Calculated properties

crystal; space group; system; method; remark; result
F-terminated m-ZrO2(-111) (18.0 F nm⁻²); -; reaction ZrI* + 3 F* → Zr vacancy + ZrF3I(g) at a top Zr atom (originally bonded to already come out onto the surface, 6.4 Å from its site, and has 6 F), after surface restructuring, in a cell of 1.33 nm²; ωB97M-V//r2SCAN+rVV10; "not checked against measurements; the surface has many rebuilt forms, and lower ones may exist; the surface is metastable, as it has a lower form"; energy required for desorption of the etch product 2.53 eV
Ba2Cu3P4; No. 72; structure optimized with r2SCAN, axes chosen so that b > a > c; LAK; -; "G/A (ballistic) across (001) 0.243 ×10¹⁵ S/m²; G/A (ballistic) across (100) 0.280 ×10¹⁵ S/m²; G/A (ballistic) across (010) 0.203 ×10¹⁵ S/m²; G/A (ballistic) across (110) 0.262 ×10¹⁵ S/m²; G/A (ballistic) across (101) 0.274 ×10¹⁵ S/m²; G/A (ballistic) across (011) 0.232 ×10¹⁵ S/m²"
interstitial C at the asymmetric 86° grain boundary (8 -9 1 5)/(4 -3 -1 -15) in hcp Ru; -; site ranked 2 of 84 from the most stable by a learned potential, 0.97 solute atoms per nm²; DFT-r2SCAN; -; "nearest-neighbour C–Ru spacing (minimum) 1.98 Å; C solute Bader net charge -0.79 e; Voronoi atomic volume at the carbon solute 9.4 Å^3"
freestanding (101)-oriented Hf0.5Zr0.5O2 thin film 8 cation layers thick, cut from the ferroelectric orthorhombic Pca2_1 phase; -; P ∥ c, alternating Hf/Zr planes, 1 × (OH⁻ on the P+ face, H⁺ on the P− face) adsorbed per 37 Å²; r2SCAN+rVV10; not checked against measurements; "interplanar spacing of cation planes 1 and 2, indexed from the surface the polarization points toward 1.648 Å; interplanar spacing of cation planes 2 and 3, indexed from the surface the polarization points toward 1.840 Å; interplanar spacing of cation planes 3 and 4, indexed from the surface the polarization points toward 1.823 Å; interplanar spacing of cation planes 4 and 5, indexed from the surface the polarization points toward 1.824 Å; interplanar spacing of cation planes 5 and 6, indexed from the surface the polarization points toward 1.785 Å; interplanar spacing of cation planes 6 and 7, indexed from the surface the polarization points toward 1.908 Å"
TiC; Fm-3m; interstitial H, under 1 bar of H2, if no compound forms; r2SCAN+rVV10 on rescaled r2SCAN geometries; not checked against measurements; "log10 of the equilibrium concentration of dissolved H in atoms per host atom at 100 °C -17.0; log10 of the equilibrium concentration of dissolved H in atoms per host atom at 400 °C -10.8; log10 of the equilibrium concentration of dissolved H in atoms per host atom at 800 °C -8.0"
β-Si3N4(0001) with 6.0 NH2 and 6.0 NH per nm²; -; intact adsorbed BF3, coverage 0.67 per nm²; r2SCAN on r2SCAN+rVV10 geometries; -; E_vac(with adsorbate) − E_vac(without adsorbate) 1.06 eV
single gas-phase pair of neutral Br and Au atoms; -; spin-polarized (unrestricted), lowest state found; scalar-relativistic r2SCAN; -; "net number of unpaired spins at a separation of 1.8 Å 0.00; net number of unpaired spins at a separation of 2 Å 0.00; net number of unpaired spins at a separation of 2.2 Å 0.00"
Mo at an Ti site in a-Ti47N33O20; -; avg. over sites; RPBE on r2SCAN geometries; "not checked against measurements; a learned potential made the glass; sites were chosen for an easy hop of the host's atom"; binding energy with an adjacent titanium vacancy, positive when binding is favorable -0.18 eV
a-In-Ga-O (In:Ga = 3:1) containing an O_i defect; -; where at net charge 0 the defect is a peroxide dumbbell, its two O ends bound to In at 2.23/2.24 Å and 2.07/2.17 Å respectively; DFT-r2SCAN; "a learned potential made the glass; not checked against measurements, and a related check on crystals missed; the RPA puts such levels lower in energy; one site in one model"; charge-state transition level (0/2-) under the CBM 0.43 eV
precursor complex for gas-phase formation of Mo(NH2O)(OH)I2 by addition of MoO2I2 and NH3; -; spin multiplicity 1; ωB97X-D3(BJ); -; "length of the H–N bond that is cleaved in the reaction 1.02 Å; bond order (Mayer) of the H–N bond broken on going from reactants to products 0.95; r_H–O (bond formed during the reaction) 2.81 Å; H–O Mayer BO (bond made in the reaction) 0.00; r_N–O (bond formed during the reaction) 2.70 Å; N–O Mayer BO (bond made in the reaction) 0.00"
single gas-phase pair of neutral Si and Hf atoms; -; spin-polarized (unrestricted), lowest state found; scalar-relativistic MP2; unlike r2SCAN's; net number of unpaired spins at a separation of 1.3 Å 0.00
PSG with a 1:8 P:Si atomic ratio (modeled as Si32P4O74); -; one Cl2 molecule, site of lowest insertion energy in one supercell, nearest atom of the unperturbed glass 2.67 Å from its center, tightest contact Cl–O 2.84 Å, thermal motion neglected; r2SCAN+rVV10; the glass is a bond-switching model; "highest harmonic vibrational wavenumber of the guest in the rigid glass 560 cm⁻¹; harmonic vibrational frequency of the guest's 2nd highest mode with the glass atoms frozen 190 cm⁻¹; harmonic wavenumber ν̃ of the 3rd highest guest mode in a rigid glass matrix 140 cm⁻¹; 4th highest harmonic frequency from the guest-only partial Hessian 110 cm⁻¹; 5th highest harmonic frequency from the guest-only partial Hessian 100 cm⁻¹; 6th highest harmonic frequency from the guest-only partial Hessian 80 cm⁻¹"
gas-phase DEA reaction W(O)H2 + e⁻ → W(O)H + H⁻; -; -; r2SCAN-D4//ωB97X-D3(BJ); not checked against measurements; Eth (thermochemical, 0 K) 2.60 eV
α-cristobalite SiO2(101) with 4.9 single silanols per nm²; -; "reaction O-WF5* + AlHMe2 → O-WHF4* + AlMe2F (ligand swap with a co-reactant; following O-H* + WF6 → O-WF5* + HF; the grafted W is bonded to one O of the surface), 1.63 nm² cell"; transition-state theory on rev-vdW-DF2//r2SCAN+rVV10; "not checked against measurements; the products lie above the transition state"; "log10 of the reaction rate per free site in s⁻¹ from the gas at 1 Torr and 200 °C 4.2; log10 of the reaction rate per free site in s⁻¹ from the gas at 1 Torr and 300 °C 3.3; log10 of the reaction rate per free site in s⁻¹ from the gas at 1 Torr and 400 °C 2.7; log k (base 10, s⁻¹) referenced to the adsorbed state, T = 100 °C 3.6; log k (base 10, s⁻¹) referenced to the adsorbed state, T = 200 °C 5.4; log k (base 10, s⁻¹) referenced to the adsorbed state, T = 300 °C 6.6"
bare α-Al2O3(0001); -; "surface O atom (bonded to 2 Al, and to Si of the adsorbate; 0.2 Å above the adsorbate-free surface's top heavy atom) beside reacted SiH3(NiPr2) (split into C6H16NSi (on Al and O) and H (on Al)), coverage 0.73 per nm²"; r2SCAN ΔSCF on r2SCAN+rVV10 geometries; "its lab check passed, but had no case like this; other products may be lower"; "BE(O 1s) relative to E_vac of the surface prior to adsorption (single-line experimental calibration) 537.28 eV; O 1s binding energy shift relative to the substrate peak 1.94 eV; initial-state O 1s chemical shift referenced to the substrate signal 1.80 eV; core-hole screening contribution to the O 1s BE shift relative to the substrate signal 0.14 eV"
diamond (C); -; substitutional Rh (Rh_C), charge-state-specific ground-state geometry; DFT-HSE06; -; isotropic elastic dipole in charge state +1 with the Fermi level at the VBM (positive for lattice expansion) 33.5 eV